DFT results

Calculations on an O atom (bonded to 3 In; to 3 In and 1 Zn without the defect; 2.61 Å from the defect) at an O vacancy (charge +2; the missing O was bonded to 2 In and 1 Ga; nearest metals In at 2.5 Å, Ga at 3.0 Å, In at 3.0 Å, Zn at 3.1 Å and In at 3.3 Å) in underdense amorphous InGaZnO$_4$ of density 5.53 g/cm³ with LAK on r2SCAN geometries (remark: such values missed their lab check; a learned potential made the glass) yield a ¹⁷O NMR quadrupolar coupling parameter C_Q of 6.06 MHz. Calculations on an O atom (bonded to 2 In, 1 Ga and 1 Zn; 3.58 Å from the defect) at an O vacancy holding one H (charge +1; as H on metal; the missing O was bonded to 1 In and 2 Ga; nearest metals Ga at 1.7 Å, Ga at 1.9 Å, In at 2.2 Å, Ga at 3.4 Å and In at 3.4 Å) in amorphous In-Ga-Zn oxide (In:Ga:Zn = 1:4:1) with HSE06 on r2SCAN geometries (remark: such values missed their lab check; a learned potential made the glass) yield a ¹⁷O NMR quadrupolar coupling parameter C_Q of -3.79 MHz.